formula & space group & theory & remark & result \\
\hline
BaPdZn$_{3}$ & I4mm & vdW-DF & - & density of states within about 0.2 eV of the Fermi level 0.502 states/eV per atom \\
CaLaIr & I4mm & rSCAN & - & volume 29.0 Å³/atom \\
AsBiGa$_{2}$ & P$\bar{4}$m2 & PBEsol & without LO-TO splitting & top optical phonon 223 cm-1 \\
HgPb$_{3}$S$_{3}$Se & R3m & PBEsol & doubtful: the cell is unstable against strain in DFT & elastic constant C11 57.64 GPa; elastic constant C12 83.09 GPa; elastic constant C13 50.08 GPa; elastic constant C33 84.45 GPa; elastic constant C44 -18.08 GPa \\